We ran HSE06 on Mg3HfZr12 [P4/mmm] and found that its electronic density of states near the Fermi level (within about 0.4 eV) is 0.854 states/eV per atom.
When Al replacing Zn (Al_Zn) (next to 3 Au and 9 Zn) in AuZn5 [P-62m] (doped with 3.33% aluminum) is calculated with rMS-RPBEl, the electronic density of states near the Fermi level (within about 0.4 eV) is 0.221 states/eV per atom.
We ran HSE06 on As replacing Si (As_Si) (site 1 of 2) in Nb2IrPdSi2 [Pmc21] (site fraction 1/8) and found that its electronic density of states near the Fermi level (within about 0.4 eV) is 0.379 states/eV per atom.
When Nb2MoWSe8 [Pmm2] is calculated with HSE06+D3(BJ), the electronic density of states near the Fermi level (within about 0.4 eV) is 0.344 states/eV per atom and the E_mix (ref. NbMoSe4 and NbWSe4, both Pmma) is -0.049 meV per atom.
When a neutral Sb-on-Pd antisite (Sb_Pd) in Pd2Sn4Sb [R-3m] (periodic cell with 28 atoms) is calculated with HSE06, the electronic density of states near the Fermi level (within about 0.4 eV) is 0.359 states/eV per atom.
When a neutral Nb-on-Ga antisite in NbZn2Ga [P4/mmm] (32-atom cell) is calculated with PBEsol, the electronic density of states near the Fermi level (within about 0.4 eV) is 0.309 states/eV per atom.
When a neutral C vacancy defect (v_C) (site 2 of 2) in Nb5TiC6 [C2/m] (periodic cell with 36 atoms) is calculated with r2SCAN+SOC, the electronic density of states near the Fermi level (within about 0.4 eV) is 0.329 states/eV per atom.
We ran r2SCAN on neutral interstitial H (H_i) in Mg2Ni3In3 [P63/mcm] (periodic cell with 32 atoms) and found that its electronic density of states near the Fermi level (within about 0.4 eV) is 0.333 states/eV per atom.
We ran PBEsol on B2 PdAl and found that its electronic density of states near the Fermi level (within about 0.4 eV) is 0.320 states/eV per atom.
We ran PBEsol on Fe substituting for Cr in Cr6AlP [Pm-3] (1 in 24) and found that its electronic density of states near the Fermi level (within about 0.4 eV) is 0.748 states/eV per atom.
We ran LDA on MoRuIrO6 [P3m1] and found that its electronic density of states near the Fermi level (within about 0.4 eV) is 0.401 states/eV per atom, its spin polarization near EF is -19.82 % and its maximum spin magnetic moment on a single atom is 1.476 Bohr magnetons.
We ran HSE06 on a neutral Al-on-Sn antisite (Al_Sn) in Sr3Al2SnGe [Imm2] (periodic cell with 35 atoms) and found that its electronic density of states near the Fermi level (within about 0.4 eV) is 0.239 states/eV per atom.
When TiNiCo6 [Fm-3m] is calculated with OFR2 (remark: doubtful), the electronic density of states near the Fermi level (within about 0.4 eV) is 1.075 states/eV per atom, the spin polarization near EF is -56.17 %, the maximum spin magnetic moment on a single atom is 1.420 Bohr magnetons and the E_mix (ref. TiCo3 and NiCo3, both Pm-3m) is 63.50 meV per atom.
We ran PBEsol on Ta6VC7 [R-3m] and found that its electronic density of states near the Fermi level (within about 0.4 eV) is 0.350 states/eV per atom, its G_Hill is 228.9 GPa, its Hill-averaged Young's modulus is 560.3 GPa, its elastic stiffness constant C11 is 630.4 GPa, its elastic stiffness constant C12 is 168.9 GPa and its elastic stiffness constant C13 is 217.8 GPa.
We ran r2SCAN on Au5CuBi [P4/mmm] and found that its electronic density of states near the Fermi level (within about 0.4 eV) is 0.339 states/eV per atom.
We ran optB88-vdW on In replacing Mg (In_Mg) (site 2 of 2) in Mg2ZrFeRh4 [P4/mmm] (site fraction 1/8) and found that its electronic density of states near the Fermi level (within about 0.4 eV) is 0.483 states/eV per atom, its spin polarization near EF is -39.42 %, its net μ_spin per cell is 17.16 Bohr magnetons and its maximum spin magnetic moment on a single atom is 3.180 Bohr magnetons.
We ran PBEsol on TaMoRuCo4Rh [Amm2] and found that its electronic density of states near the Fermi level (within about 0.4 eV) is 0.910 states/eV per atom and its E_mix (ref. TaMoRuCo5 and TaMoRuRh5, both Amm2) is 0.691 meV per atom.
When MgTiIrRh [F-43m] is calculated with r2SCAN+SOC, the electronic density of states near the Fermi level (within about 0.4 eV) is 0.210 states/eV per atom.
We ran HSE06 on Fe replacing Os (Fe_Os) in filled skutterudite NdOs4P12 (site fraction 1/8) and found that its electronic density of states near the Fermi level (within about 0.4 eV) is 0.237 states/eV per atom, its spin polarization near EF is -0.26 %, its net μ_spin per cell is 6.371 Bohr magnetons and its maximum spin magnetic moment on a single atom is 3.058 Bohr magnetons.
We ran r2SCAN on Zr4AuN3 [P63/mmc] and found that its electronic density of states near the Fermi level (within about 0.4 eV) is 0.395 states/eV per atom.
When a neutral N vacancy defect (v_N) in ditungsten nitride (W2N) [P63/mmc] (periodic cell with 24 atoms) is calculated with r2SCAN+SOC, the electronic density of states near the Fermi level (within about 0.4 eV) is 0.590 states/eV per atom.
When rock-salt zirconium nitride is calculated with r2SCAN, the electronic density of states near the Fermi level (within about 0.4 eV) is 0.322 states/eV per atom.
When Sb substituting for Ta (next to 3 Se and 3 Te) in TaWSe3Te [P3m1] (1 in 8) is calculated with r2SCAN+SOC (remark: doubtful: the cells may differ in a second way, such as a distortion that only some of them made, so their differences needn't come from the stated change), the electronic density of states near the Fermi level (within about 0.4 eV) is 0.309 states/eV per atom.
When Si replacing Al (Si_Al) (10-fold site) in NiAl2 [I4/mmm] (site fraction 1/20) is calculated with HSE06, the electronic density of states near the Fermi level (within about 0.4 eV) is 0.292 states/eV per atom.